DFT results

| Compound | Symmetry | Functional | Hyperbolic bandwidth [eV] | Average interband contribution to Im(ε) in the 800–2500 nm range |
|---|---|---|---|---|
| MgNiZn₁₁ | C2/m, No. 12 | DFT (r2SCAN) | 0.00 | 66 |
| BaAgZn2 | Pmmn | DFT (r2SCAN) | 0.00 | 27 |
| Y₃Ni₃Ga₈ | C2/m, No. 12 | DFT (r2SCAN) | 0.00 | 41 |
| La₃NiPd | P2₁/m, No. 11 | DFT (r2SCAN) | 0.00 | 48 |